When a N(O) center in monoclinic hafnium oxide (O site, CN = 3 (Hf), d_avg = 2.08 Å, M = 1 μB (q = +2), 0 μB (q = +1), metastable at q = +1) is calculated with r2SCAN (remark: it has rearranged away from the named sites; one charge is never the lowest (negative U); the host also self-traps holes; from an extrapolated curve; such barriers missed their lab check, and real ones can be far lower), the classical hole trapping barrier from configuration-coordinate potential energy curves, defect charge +1 before capture is 0.01 eV and the nonradiative hole capture barrier in the Marcus approximation, charge state +1 before capture is 0.00 eV.
When interstitial Rh in wurtzite GaN (P63mc) (net spin 1 μB at charge +2 and 2 μB at charge +1) is calculated with HSE06 (remark: from an extrapolated curve; such barriers missed their lab check, and real ones can be far lower), the classical electron capture barrier at charge +2 from the configuration coordinate diagram is 0.25 eV and the classical hole trapping barrier from configuration-coordinate potential energy curves, defect charge +1 before capture is 0.18 eV.
We ran HISS on a Zn(Ga) center in IGZO (P2/m, No. 10) (ordered cations, spin moment of 1 μB in the 0 charge state and 0 μB in the -1 charge state) (remark: from an extrapolated curve; such barriers missed their lab check, and real ones can be far lower) and found that its classical hole trapping barrier from configuration-coordinate potential energy curves, defect charge -1 before capture is 0.00 eV.
We ran r2SCAN on a Cd(Si) center in 4H-silicon carbide (at the h site of Si, total magnetic moment 1 μ_B for q = -1 and 0 μ_B for q = -2) (remark: such barriers missed their lab check, and real ones can be far lower) and found that its classical electron capture barrier at charge -1 from the configuration coordinate diagram is 1.04 eV, its Marcus barrier height for electron trapping at the defect with charge -1 is 1.49 eV and its nonradiative hole capture barrier in the Marcus approximation, charge state -2 before capture is 0.82 eV.
When As on Si's site in beta-Si3N4 (P63/m) (net spin 1 μB at charge -4 and 0 μB at charge -5) is calculated with DD-r2SCAN (remark: it has rearranged away from the named sites; one charge is never the lowest (negative U); an unsure charge correction; the carrier changes its orbital on the way; such barriers missed their lab check, and real ones can be far lower), the classical electron capture barrier at charge -4 from the configuration coordinate diagram is 0.05 eV and the Marcus barrier height for electron trapping at the defect with charge -4 is 0.01 eV.
When the (Al(Si) + V(Si)) complex in silicon (overall spin moment 2 μB when the defect charge is -1, 1 μB when it is -2) is calculated with HSE06 (remark: the spin is unsure; it has rearranged away from the named sites; from an extrapolated curve; such barriers missed their lab check, and real ones can be far lower), the classical electron capture barrier at charge -1 from the configuration coordinate diagram is 0.02 eV.